Computed values

Q: What does hybrid DFT (HSE06) give for the F-decorated V_O near the interface between the (100) face of orthorhombic HfO2 and amorphous SiO2 (orthorhombic HfO2 side, distance to interface 1 = 0.7 Å) (remark: one site in one model; not checked against measurements)?
A: The binding energy (positive if bound) relative to interstitial F 4.6 Å into the orthorhombic HfO2 (Fermi level at the CBM of orthorhombic HfO2) is 1.06 eV.